DFT results

Formula  Case  Method  Remark  Backward pull on the departing fragment at 13.3 fs [eV/Å]  Backward pull on the departing fragment at 25.3 fs [eV/Å]  Backward pull on the departing fragment at 40.3 fs [eV/Å]  Backward pull on the departing fragment at 56.8 fs [eV/Å]  Backward pull on the departing fragment at 74.8 fs [eV/Å]  Backward pull on the departing fragment at 95.8 fs [eV/Å]
hydroxylated monoclinic HfO2(001), with 7.6 bridging OH per nm², then modified (OH replaced by Cl: 1.9 per nm²)  recoil ejection of HfCl from the surface, single trajectory, 20.37 eV kick to the whole HfCl group along the outward normal (5 Hf-O surface bonds, Hf 2.25 Å below the topmost atom), 1.06 nm² cell at 0 K, fragment taken as the kicked atoms with the ligands they carried, less any lost on the way  r2SCAN molecular dynamics  may be off, as the trajectory didn't conserve energy well  6.45  6.74  6.39  4.11  3.61  1.41